Computed values

With r2SCAN, we obtain for BiAgLaO (P4/nmm, tetragonal) a reflectance (450 nm) of 38 %, a reflectance (550 nm) of 21 %, a reflectance (633 nm) of 20 % and a reflectance (650 nm) of 21 %.
With r2SCAN, we obtain for Zr4YN4 (I4/m, tetragonal) a reflectance (450 nm) of 51 %, a reflectance (550 nm) of 64 %, a reflectance (633 nm) of 63 % and a reflectance (650 nm) of 63 %.
Calculations on Na3Li4Sn2 (P-3m1) with r2SCAN yield a reflectance (450 nm) of 35 %, a reflectance (550 nm) of 27 %, a reflectance (633 nm) of 43 % and a reflectance (650 nm) of 45 %.
Calculations on Hf2SbSe6 (C2/m, monoclinic) with r2SCAN+rVV10 yield a reflectance (450 nm) of 33 %, a reflectance (550 nm) of 30 %, a reflectance (633 nm) of 36 % and a reflectance (650 nm) of 38 %.
With r2SCAN, we obtain for La2RhPt3Zn4 (P-4m2) a reflectance (450 nm) of 51 %, a reflectance (550 nm) of 52 %, a reflectance (633 nm) of 55 % and a reflectance (650 nm) of 57 %.
With r2SCAN, we obtain for Ag2Pd3Ca8 (Cmmm, orthorhombic) a reflectance (450 nm) of 59 %, a reflectance (550 nm) of 68 %, a reflectance (633 nm) of 70 % and a reflectance (650 nm) of 70 %.
Calculations on AlFeIr2 (P4/mmm, tetragonal) with r2SCAN yield a reflectance (450 nm) of 51 %, a reflectance (550 nm) of 51 %, a reflectance (633 nm) of 49 % and a reflectance (650 nm) of 49 %.
Calculations on Sn3AgSe4 (Cmmm, orthorhombic) with r2SCAN+rVV10 yield a reflectance (450 nm) of 55 %, a reflectance (550 nm) of 52 %, a reflectance (633 nm) of 50 % and a reflectance (650 nm) of 50 %.
Calculations on Pd12SrP6 (R-3m, rhombohedral) with r2SCAN yield a reflectance (450 nm) of 39 %, a reflectance (550 nm) of 42 %, a reflectance (633 nm) of 50 % and a reflectance (650 nm) of 51 %.
With r2SCAN, we obtain for AlPtNiSc (F-43m, cubic) a reflectance (450 nm) of 41 %, a reflectance (550 nm) of 39 %, a reflectance (633 nm) of 53 % and a reflectance (650 nm) of 54 %.
Calculations on Bi3Ni (Pnma, orthorhombic) with r2SCAN+rVV10 yield a reflectance (450 nm) of 58 %, a reflectance (550 nm) of 56 %, a reflectance (633 nm) of 58 % and a reflectance (650 nm) of 58 %.
With r2SCAN, we obtain for CuNi5Ge3 (P63/mcm, hexagonal) a reflectance (450 nm) of 39 %, a reflectance (550 nm) of 44 %, a reflectance (633 nm) of 47 % and a reflectance (650 nm) of 48 %.